Computed values

Pd12AuSn3 in P4/mmm / r2SCAN / states at Fermi level with spin-orbit coupling 0.74 per eV per atom
Y2IrP in Amm2 / r2SCAN / states at Fermi level with spin-orbit coupling 0.35 per eV per atom / cohesive energy with spin-orbit coupling 5.73 eV/atom
Ta2RuB2 in P4/mbm / r2SCAN / states at Fermi level with spin-orbit coupling 0.34 per eV per atom / cohesive energy with spin-orbit coupling 7.43 eV/atom
VMoPt6 in C2/m / r2SCAN / states at Fermi level with spin-orbit coupling 0.63 per eV per atom